{"formula": "gas-phase dissociation GeCpCl3⁺ → GeCpCl2 + Cl⁺", "xc": "ωB97M-V//ωB97X-D3(BJ)", "remark": "not checked against measurements", "dissociation energy at 0 K [eV]": 8.40}
{"formula": "the reaction CH3OH* → CH3O* + H* on Rh(111) precovered with 6.0 CO per nm²", "case": "1.01 nm² cell", "xc": "rev-vdW-DF2", "O-H separation at the saddle point for the dissociating bond [Å]": 1.58, "abs(ν_imag) at the TS, rigid slab [1/cm]": 565, "net Bader charge of the adsorbate at the transition state [e]": -0.17, "ΔE_ZPE‡ for the forward reaction [eV]": -0.24}
{"formula": "gas-phase reaction Ge(tBu)Cl3 → GeHCl3 + Me2C=CH2", "xc": "ωB97M-V//PBE0-D3(BJ)", "remark": "not checked against measurements", "enthalpy of activation, ΔH‡, at T = 298 K for one step [kJ mol⁻¹]": 361.4, "Gibbs free energy of activation at 298 K and 1 bar (one step) [kJ mol⁻¹]": 361, "Gibbs free energy of activation at 500 K and 1 bar (one step) [kJ mol⁻¹]": 361, "Gibbs free energy of activation at 700 K and 1 bar (one step) [kJ mol⁻¹]": 361}
{"formula": "third intermediate in the aqueous cleavage of the Ge-O bond of GeF3-OSiH3 (a cluster model of SiGe's oxide) by HF", "case": "3 further explicit waters, etchant at 1 mol/L, associative path; at this point: adduct", "xc": "ωB97M-V/SMD//B3LYP-D4", "Ge–O(leaving group) Wiberg bond index": 0.43, "IAO partial charge of the central Ge [e]": 1.87, "IAO charge q(O) of the leaving atom [e]": -0.83}
{"formula": "Si0.5Ge0.5(100)-(2×1), with one Cl on each dimer atom", "case": "one impact of a neutral 25 eV Ar atom, incident along the normal, aimed at a point 0.1 Å from the middle of the widest gap between the top atoms, on a line that passes 1.85 Å from Ge 1.2 Å below the top and 0.23 Å from Ge 2.5 Å below the top, slab at 0 K, depths below the host's highest atom, negative above it", "xc": "r2SCAN molecular dynamics", "remark": "one trajectory, not a mean", "Ek(projectile) at t = 1.2 fs [eV]": 25.03, "Ek(projectile) at t = 7.1 fs [eV]": 24.98, "Ek(projectile) at t = 13 fs [eV]": 24.73, "Ek(projectile) at t = 19 fs [eV]": 24.19, "Ek(projectile) at t = 25 fs [eV]": 23.85, "Ek(projectile) at t = 31.1 fs [eV]": 24.04}
{"formula": "6-atom Sb cluster on CH3-covered Si(111) with full coverage of one CH3 on each top-layer Si atom", "case": "non-reacted adsorption configuration", "xc": "HSE06+D3(BJ)//r2SCAN+rVV10", "remark": "the same calculation in r2SCAN+rVV10 missed its lab check", "energy of the heaped or upright form less the flat-lying form [eV]": -2.09}
{"formula": "Ru", "sg": "P63/mmc", "case": "free-standing 1.07 nm thick (0001) film, 5 atomic layers, with 7.9 O atoms/nm² adsorbed in an ordered layer on the top face, 300 K, current along [11-20]", "xc": "RPBE on rescaled r2SCAN geometries", "remark": "not checked against measurements", "ballistic Landauer conductance per width [G₀/nm]": 17.0, "G_ballistic/A [×10¹⁵ S/m²]": 1.22, "ballistic G/A as a fraction of the bulk value": 0.850, "conductivity relative to bulk at the same constant relaxation time": 0.580, "ballistic conductance normalized to the clean-film value in the same crystallographic direction": 0.702}
{"formula": "cleavage of the Ga–O bond in the Ga(OH)2(H2O)–OIn(OH)2(H2O) cluster (a model of In, Ga, Zn or Sn oxide, e.g. IGZO or ITO) by aqueous H3PO4", "case": "3 additional explicit H₂O, etchant at 1 mol L⁻¹, path starting with binding of the new group at the metal center", "xc": "r2SCAN-D4/SMD//B3LYP-D4", "remark": "this method missed its lab check; the metal has fewer neighbors than in many solids, so may react far more easily than its film; the metal may hold too few waters; ωB97M-V's barriers on metals are below measured ones; forms with a further bridge, which can be much lower, were left out", "maximum Gibbs energy rise from the reactants or any minimum to a later transition state at 25 °C [kJ mol⁻¹]": 45.3, "log10 of the reaction rate per bond in 1/s from the Eyring equation at 25 °C with 1 M etchant": 4.9}
{"formula": "interstitial O2 molecule in amorphous In-Ga-Zn oxide (In:Ga:Zn = 1:1:4)", "case": "charge -1, as a superoxide ion, with O bonded to Zn at 2.11 Å, Zn at 2.46 Å, and O bonded to Zn at 2.36 Å, In at 2.40 Å", "xc": "r²SCAN", "remark": "a learned potential made the glass", "r(O–O) [Å]": 1.329, "maximum harmonic wavenumber ν̃_max of the defect atoms, host held fixed [1/cm]": 1135, "average Bader charge of those O atoms [e]": -0.42}
{"formula": "amorphous In-Ga-Zn oxide (In:Ga:Zn = 1:3:2)", "case": "O atom (bonded to 1 In, 1 Ga and 1 Zn; 2.19 Å from the defect) at interstitial H (charge +1; as a hydroxyl; nearest metals Ga at 2.3 Å, Zn at 2.7 Å, In at 2.7 Å, Ga at 2.9 Å and In at 2.9 Å)", "xc": "r²SCAN", "remark": "not checked against measurements; a learned potential made the glass; without the cell's charged background, about 0.2 eV higher per unit of positive charge; with the core hole its sign may differ", "initial-state O 1s core-level shift (CLS) from the mean O binding energy in the defect-free film [eV]": -0.09, "ΔEB(O 1s, initial state) with respect to the same site in the defect-free cell [eV]": 0.17}
{"formula": "am-InGaZnO4", "case": "O atom (neighbours Ga at 1.86 Å (which has 4 O), Ga at 1.88 Å (4 O), In at 2.20 Å (5 O); 2.41 Å from the defect) at an O vacancy (charge +2; the missing O was bonded to 2 Ga and 1 Zn; nearest metals Ga at 1.6 Å, Zn at 1.9 Å, Zn at 2.5 Å, Ga at 2.8 Å and Zn at 3.1 Å), broadening of 1 eV, energy axis shifted so the ZnO peak matches experiment", "xc": "LAK with a full core hole on r2SCAN geometries", "remark": "such values missed their lab check; a learned potential made the glass; includes a lasting rearrangement of the glass", "oxygen K-edge XAS onset (0.25 Mb cross-section threshold) [eV]": 532.05, "E_centroid (O K-edge XAS, 528–548 eV) [eV]": 538.47, "O K-edge NEXAFS peak position (1st of 4) [eV]": 534.1, "O K-edge absorption peak energy (2nd of 4 peaks) [eV]": 536.7, "O K-edge XANES peak position (peak 3 of 4) [eV]": 542.5, "oxygen K-edge absorption peak energy (4th of 4 peaks) [eV]": 547.0}
{"formula": "alpha-Al2O3", "case": "substitutional N impurity at the O site (N_O), zero charge, 1 unpaired e⁻, directional avg.", "xc": "HSE06 (partly with r2SCAN force constants) + T-matrix and Boltzmann transport", "remark": "the same calculation in r2SCAN missed its lab check; leaves out scattering by the defect's spin or reorientation", "defect concentration for a 10% reduction in lattice thermal conductivity at 300 K [per cm³]": 4.7e+20}
{"formula": "dipolar dissociation (DD) channel e⁻ + ReI2 → I⁻ + [ReI]⁺ + e⁻ (gas phase)", "xc": "PBE0-D3(BJ)//ωB97X-D3(BJ)", "remark": "not checked against measurements", "thermodynamic threshold (T = 0 K) [eV]": 7.94}
{"formula": "O-site F dopant in amorphous InGaZnO (In/Ga/Zn = 1/2/1)", "case": "O site, original bond lengths Ga–O 1.88 Å, Zn–O 2.03 and 2.12 Å, In–O 2.32 Å", "xc": "HSE", "remark": "a learned potential made the glass; not checked against measurements; one site in one model; includes a lasting rearrangement of the glass", "transition level (1+/1-) below Ec [eV]": -0.48}
{"formula": "Ba3Pb5", "sg": "Cmcm", "case": "r2SCAN structure, axes b < a < c", "xc": "r²SCAN", "ρλ along the a axis at constant λ [×10⁻¹⁶ Ω m²]": 47.4, "ρ₀λ product along b (constant mean free path approximation) [×10⁻¹⁶ Ω m²]": 34.9, "c-axis ρ₀λ figure of merit in the constant-mean-free-path approximation [×10⁻¹⁶ Ω m²]": 36.2, "ρλ (constant λ, from direction-averaged σ) [×10⁻¹⁶ Ω m²]": 38.8}
{"formula": "cubic TaN", "xc": "LAK", "remark": "not checked against measurements; the lattice has imaginary phonons at 295 K in one or more functionals", "ballistic conductance per unit area across the (001) plane [×10¹⁵ S/m²]": 1.48, "ballistic conductance per unit area across the (110) plane [×10¹⁵ S/m²]": 1.64, "ballistic conductance per unit area across the (111) plane [×10¹⁵ S/m²]": 1.68, "mean ballistic G/A, averaged over all planes [×10¹⁵ S/m²]": 1.61}
{"formula": "amorphous SiO2 containing one OH for every six silicon atoms (simulated as Si36O75H6)", "case": "one CH4 molecule, at the migration bottleneck of one glass model, inside a ring with 7 Si and 7 O members, centred 2.1 Å from the nearest atom before gas insertion, tightest contact 2.04 Å from guest H to host O", "xc": "r2SCAN+rVV10", "remark": "not checked against measurements; the glass is a bond-switching model; counted from a lower form of the glass; a lower path may be missing", "overall permeation barrier along the optimal minimum-energy path (MEP) through the glass, referenced to the isolated gas species [eV]": 1.70, "diffusion barrier (highest point on the lowest-barrier path through the glass, relative to the lowest-energy site) [eV]": 1.99, "ΔE_ZPE for the barrier to permeation [eV]": 0.16}
{"formula": "dissociative (e,2e) reaction of gas-phase MoCl5(OH) leading to neutral MoCl4(OH) and the Cl⁺ ion", "xc": "r2SCAN-D4//ωB97X-D3(BJ)", "remark": "not checked against measurements", "thermodynamic threshold (T = 0 K) [eV]": 14.67}
{"formula": "gaseous Rh(OMe)", "case": "name: methoxorhodium", "xc": "ωB97M-V//ωB97X-D3(BJ)", "cation energy change on optimisation from the neutral molecule's geometry (cation isomerises) [eV]": -0.90}
{"formula": "the gas-phase dissociative electron attachment e⁻ + SiCl3(NMe2) → SiCl3 + NMe2⁻", "xc": "PBE0-D3(BJ)//ωB97X-D3(BJ)", "remark": "not checked against measurements", "thermodynamic threshold (T = 0 K) [eV]": 3.54}
{"formula": "gas-phase reaction MoO2Br2 + HCl → MoO2BrCl + HBr", "xc": "ωB97X-D3(BJ)", "entropy of activation at 298 K with respect to the free reactants (singlet channel, 1 bar standard state) [J/(mol K)]": -145.5, "zero-point energy correction to the activation enthalpy from separated reactants (singlet pathway) [kJ mol⁻¹]": -3.4}
{"formula": "tetragonal P4mm PbTiO3(001) ferroelectric capacitor with Pt(001) electrodes under short-circuit boundary conditions", "case": "17 cation planes thick, ending in PbO, fcc Pt strained to fit the film, abrupt single-domain model, with Sr in place of all the outermost cations at its top interface, polarized away from the top interface", "xc": "r2SCAN+rVV10", "remark": "not checked against measurements", "E⊥ in the film (normal to the film plane, negative if opposing P) [MV/cm]": -2.3}
{"formula": "freestanding (111)-oriented monoclinic ZrO2 (P21/c) thin film with a thickness of 5 cation layers", "case": "each surface carrying 1 added HCl per 49 Å²", "xc": "PBEsol on r2SCAN+rVV10 geometries", "remark": "not checked against measurements; sensitive to the arrangement of H", "magnitude of the vacuum-level offset between the two faces [eV]": 0.00}
{"formula": "isolated neutral He–Os atom pair", "case": "lowest state found, E(AB) − E(A) − E(B)", "xc": "scalar-relativistic Hartree-Fock", "remark": "not checked against measurements; lacks spin-orbit coupling, which matters here", "interatomic potential energy U(r) at r = 2 Å [eV]": 1.003, "interatomic potential energy U(r) at r = 2.2 Å [eV]": 0.664, "interatomic potential energy U(r) at r = 2.4 Å [eV]": 0.435, "interatomic potential energy U(r) at r = 2.6 Å [eV]": 0.280, "interatomic potential energy U(r) at r = 2.8 Å [eV]": 0.178, "interatomic potential energy U(r) at r = 3 Å [eV]": 0.112}